Computed values

## BaAlSiF(100) surface in P4/nmm, film thickness 8.4 Å
PBEsol results
surface energy per unit area: 0.76 J/m2